Simulation summary

Crystal; Case; Method; Remark; Result
bare Ru(0001); "tricarbonyl(trimethylenemethane)ruthenium adsorbed on a full inhibitor layer of imidazole (bound by imidazole → C3H3N2* + ½ H2; 4.4 per nm²), less one molecule per cell,, 1.57 nm² cell"; optB88-vdW//r2SCAN+rVV10; not checked against measurements; adsorption energy of the intact molecule, negative when bound -0.88 eV
bare amorphous Al₂O₃ surface; "bis(ethylcyclopentadienyl)ruthenium adsorbed on a full inhibitor layer of aniline (bound by aniline → C6H6N* + H*; 2.7 per nm²), A = 1.11 nm² per cell"; transition-state theory on HSE06-D3(BJ)//r2SCAN+rVV10; "not checked against measurements; one patch of a glass that a learned potential made; with estimated vibrations"; "Arrhenius parameter E_a of molecular desorption at 250 °C 1.34 eV; log10(k_des/s⁻¹) for molecular desorption at 150 °C 2.3; log10(k_des/s⁻¹) for molecular desorption at 250 °C 5.4; log10(k_des/s⁻¹) for molecular desorption at 350 °C 7.4"
distorted cubic TaN(100), bare; "H2 adsorbed on a full inhibitor layer of acetic acid (bound by AcOH → C2H3O2* + ½ H2; 5.2 per nm²), A = 1.54 nm² per cell"; optB88-vdW//r2SCAN+rVV10; "r2SCAN+rVV10 missed its lab check on layers' densities and losses; the ideal slab's distortion is peculiar to this cell"; adsorption energy of the intact molecule, negative when bound -0.08 eV
bare TiN(100); "H2 adsorbed on a full inhibitor layer of thiophene (bound by thiophene → C4H3S* + ½ H2; 3.9 per nm²), 1.78 nm² cell, gas at 10 Pa"; transition-state theory on r2SCAN+rVV10; this method missed its lab check on layers' densities and losses; log10 of the equilibrium fractional coverage by the intact molecule at 250 °C, ignoring reactions -8.3
monoclinic ZrO₂(1̄11), hydroxylated (4.5 bridging OH per nm²); "reaction [C2H5O]* + MoCl5 → Cl* + [C2H5O]MoCl4 at a full inhibitor layer of ethanol (bound by EtOH + OH* → C2H5O* + H2O; 4.5 per nm²), less one molecule per cell,, 1.33 nm² periodic slab, gas held at 10 Pa"; transition-state theory on HSE06-D3(BJ)//r2SCAN+rVV10; "not checked against measurements; in the adsorbed product the ligand only bridges to the surface; with estimated vibrations"; "activation energy from the local Arrhenius slope for gaseous product desorption at 400 °C 1.44 eV; log10 k_des (k_des in s⁻¹) for the gaseous product at 400 °C 8.5"
amorphous HfO₂ with 6.7 OH per 100 Å² of surface; "reaction [C5H9O2]* + HfCl4 → Cl* + [C5H9O2]HfCl3* at a full inhibitor layer of pivalic acid (bound by tBuCOOH + OH* → C5H9O2* + H2O; 3.3 per nm²), A = 1.19 nm² per cell"; optB88-vdW//r2SCAN+rVV10; "not checked against measurements; one patch of a glass that a learned potential made"; reaction energy from the separated reactants to the adsorbed products -1.32 eV
amorphous Ta2O5 with 4.7 OH per nm²; "reaction O-H* + MoCl5 → O-MoCl4* + HCl at a full inhibitor layer of ethanol (bound by EtOH + OH* → C2H5O* + H2O; 4.7 per nm²), less one molecule per cell,, 1.27 nm² cell, gas at 10 Pa"; transition-state theory on optB88-vdW//r2SCAN+rVV10; "not checked against measurements; a surface atom is drawn up, over an unknown barrier; from a constrained structure, not a true saddle; one patch of a glass that a learned potential made; the inhibitors move aside, over an unknown barrier; the slab has a lower form; the top may be a constrained point on the way into the layer; with estimated vibrations"; "k_B T² d ln k/dT for the reaction from the adsorbed state at 400 °C 0.95 eV; log10 of the rate constant of the reverse reaction in s⁻¹ at 400 °C 5.5; log10 of the reaction probability at 400 °C -1.7"
amorphous SiO₂ with 4.1 OH per 100 Å² of surface; "bis(1-dimethylamino-2-propoxo)copper adsorbed on a full inhibitor layer of (dimethylamino)trimethylsilane (bound by SiMe3(NMe2) + H* → SiC3H9* + C2H7N; 2.8 per nm²), A = 1.45 nm² per cell"; transition-state theory on HSE06-D3(BJ)//r2SCAN+rVV10; "not checked against measurements; crowded by its periodic images; one patch of a glass that a learned potential made; the slab has a lower form; with estimated vibrations"; "log10(k_des/s⁻¹) for molecular desorption at 150 °C 11.3; log10(k_des/s⁻¹) for molecular desorption at 250 °C 12.8"
a-MoO₃ with 4.1 OH/nm² (Mo native oxide model); "tetrakis(dimethylamido)hafnium adsorbed on a full inhibitor layer of butylphosphonic acid (bound by BuPO3H2 + OH* → PC4H10O3* + H2O; 3.4 per nm²), less one molecule per cell,, 1.46 nm² periodic slab, gas held at 10 Pa"; transition-state theory on optB88-vdW//r2SCAN+rVV10; "not checked against measurements; its electronic state is in doubt; may be too low, as electrons probably enter the slab's coarsely sampled conduction band; one patch of a glass that a learned potential made; the reference layer relaxed to a lower form; with estimated vibrations"; log10 of the equilibrium fractional coverage by the intact molecule at 250 °C, ignoring reactions 0.0
bare Cu(111); "reaction HfCp(NMe2)3 → C11H22HfN3* + H* (by C-H scission; HfCp(NMe2)3 = (cyclopentadienyl)tris(dimethylamido)hafnium) at a full inhibitor layer of (dimethylamino)dimethyl(octyl)silane (bound by SiMe2(nOct)(NMe2) → SiC12H28N* + ½ H2; 1.3 per nm²), 1.48 nm² cell, gas at 10 Pa"; transition-state theory on r2SCAN+rVV10; "not checked against measurements; the inhibitors move aside, over an unknown barrier; with estimated vibrations"; "k_B T² d ln k/dT for the reaction from the adsorbed state at 250 °C 1.27 eV; base-10 logarithm of the Arrhenius A factor for reaction from the adsorbed precursor state in s⁻¹ at 250 °C 12.7; log k (base 10, k in s⁻¹) for the surface reaction from the adsorbed state at 250 °C 0.5; log10 of the reaction probability at 250 °C -12.3"
wurtzite CoO(0001) with 5.7 bridging OH per nm² (a model of cobalt's native oxide); "reaction MoCl5 → MoCl4* + Cl* at a full inhibitor layer of 3-hexyne (bound by hexyne + H* → C6H11*; 2.8 per nm²), less one molecule per cell,, 1.40 nm² cell"; r2SCAN+rVV10; -; "reacting Mo-O distance at the transition state 1.69 Å; reacting Cl-Co distance at the transition state 2.28 Å; reacting Mo-Cl distance at the transition state 3.29 Å"
bare Rh(111); RuO4 adsorbed, 0.99 nm² cell; r2SCAN+rVV10; "a bond of the adsorbed molecule is much longer than in the gas; r2SCAN+rVV10's magnetism here may be an artefact"; "dipole moment change per cell upon adsorption (positive end outward = positive) -0.24 e Å; Δφ on adsorption 0.44 eV; shift in the adsorption energy due to zero-point vibrations -0.03 eV; adsorption entropy ΔS_ads at 250 °C and 1 bar, harmonic approximation -173 J/(mol K)"
(110)-oriented Mo with a (2×1) superstructure of O in threefold hollows (one O per two surface Mo atoms); "reaction MoO2Cl2 → MoOCl2* + O* at a full inhibitor layer of aniline (bound by aniline → C6H6N* + ½ H2; 3.9 per nm²), 1.82 nm² periodic slab, gas held at 10 Pa"; transition-state theory on rev-vdW-DF2//r2SCAN+rVV10; "not checked against measurements; from a constrained structure, not a true saddle; the product can fall back, so it assumes a further step that takes 1 s; the top may be a constrained point on the way into the layer; with estimated vibrations"; "log10 of the site-normalised net rate (s⁻¹) at 250 °C, parallel reactions not considered -15.2; log10 of the site-normalised net rate (s⁻¹) at 400 °C, parallel reactions not considered -14.9; log10 of the site-normalised net rate (s⁻¹) at 550 °C, parallel reactions not considered -14.7"
CoSi₂(111) terminating in a Si-Co-Si sandwich layer, without adsorbates; "reaction [C4H9S]* + HfCl4 → Cl* + [C4H9S]HfCl3 at a full inhibitor layer of butanethiol (bound by BuSH → C4H9S* + H*; 3.6 per nm²), 1.10 nm² periodic slab, gas held at 10 Pa"; transition-state theory on r2SCAN+rVV10; "not checked against measurements; from a constrained structure, not a true saddle; with estimated vibrations"; "k_B T² d ln k/dT for the reaction from the adsorbed state at 250 °C 0.68 eV; base-10 logarithm of the Arrhenius A factor for reaction from the adsorbed precursor state in s⁻¹ at 250 °C 12.6; log k (base 10, k in s⁻¹) for the surface reaction from the adsorbed state at 250 °C 6.1; log10 of the reaction probability at 250 °C -7.2"
bare tungsten(110); "reaction MoO2Br2 → MoO2Br* + Br* at a full inhibitor layer of butanethiol (bound by BuSH → C4H9S* + ½ H2; 6.1 per nm²), 1.48 nm² periodic slab, gas held at 10 Pa"; transition-state theory on rev-vdW-DF2//r2SCAN+rVV10; "not checked against measurements; from a constrained structure, not a true saddle; the adsorbed precursor is ionized, so this holds only at about one per cell; the inhibitors move aside, over an unknown barrier; the top may be a constrained point on the way into the layer; with estimated vibrations"; "k_B T² d ln k/dT for the reaction from the adsorbed state at 400 °C 3.12 eV; log k (base 10, k in s⁻¹) for the surface reaction from the adsorbed state at 400 °C -11.2"
(2×1)-reconstructed Si(100) with each dimer capped by one NH₂ and one H (NH₂ groups all on the same side of the row); "tricarbonyl(trimethylenemethane)ruthenium adsorbed on a full inhibitor layer of butanethiol (bound by BuSH + NH2* → C4H9S* + NH3; 3.4 per nm²), less one molecule per cell,, A = 1.18 nm² per cell"; transition-state theory on HSE06-D3(BJ)//r2SCAN+rVV10; "not checked against measurements; with estimated vibrations"; "Arrhenius parameter E_a of molecular desorption at 250 °C 0.48 eV; log10(k_des/s⁻¹) for molecular desorption at 150 °C 11.8; log10(k_des/s⁻¹) for molecular desorption at 250 °C 12.9"